Q: What does r²SCAN give for $\mathrm{B_{P}}$ in zinc-blende AlP (F-43m)?
A: The nearest-neighbour distance d$_{NN}$ of B (neighbour: Al), charge -1 is 2.11 angstrom and the distance of the B atom from the lattice site, charge -1 is 0.07 angstrom.

Task: estimate the DD-RSH-CAM result for $\mathrm{B_{O}}$ in alpha-Al$_{2}$O$_{3}$.
Answer: nearest-neighbour distance d$_{NN}$ of B (neighbour: Al), charge -2 1.91 angstrom, distance of the B atom from the lattice site, charge -2 0.05 angstrom, nearest-neighbour distance d$_{NN}$ of B (neighbour: Al), charge -3 1.87 angstrom and distance of the B atom from the lattice site, charge -3 0.04 angstrom

Q: What does DD-RSH-CAM give for $\mathrm{B_{As}}$ in CuAu-ordered GaAlAs$_{2}$ (P-4m2) (alloy with ordered site occupancies)?
A: The nearest-neighbour distance d$_{NN}$ of B (neighbour: Al), charge 0 is 2.09 angstrom, the distance of the B atom from the lattice site, charge 0 is 0.07 angstrom, the nearest-neighbour distance d$_{NN}$ of B (neighbour: Al), charge -1 is 2.09 angstrom, the distance of the B atom from the lattice site, charge -1 is 0.05 angstrom, the nearest-neighbour distance d$_{NN}$ of B (neighbour: Ga), charge -2 is 2.08 angstrom and the distance of the B atom from the lattice site, charge -2 is 0.02 angstrom.

Task: estimate the DD-RSH-CAM result for $\mathrm{B_{N}}$ in AlN (remark: this charge state isn't settled).
Answer: nearest-neighbour distance d$_{NN}$ of B (neighbour: Al), charge 0 2.03 angstrom, distance of the B atom from the lattice site, charge 0 0.03 angstrom, nearest-neighbour distance d$_{NN}$ of B (neighbour: Al), charge -1 1.98 angstrom, distance of the B atom from the lattice site, charge -1 0.04 angstrom, nearest-neighbour distance d$_{NN}$ of B (neighbour: Al), charge -2 1.94 angstrom and distance of the B atom from the lattice site, charge -2 0.11 angstrom

Q: What does DD-RSH-CAM give for $\mathrm{B_{O}}$ in YAG (Y$_{3}$Al$_{5}$O$_{12}$) (remark: this charge state isn't settled)?
A: The nearest-neighbour distance d$_{NN}$ of B (neighbour: Al), charge -2 is 1.94 angstrom, the distance of the B atom from the lattice site, charge -2 is 0.15 angstrom, the nearest-neighbour distance d$_{NN}$ of B (neighbour: Al), charge -3 is 1.92 angstrom and the distance of the B atom from the lattice site, charge -3 is 0.37 angstrom.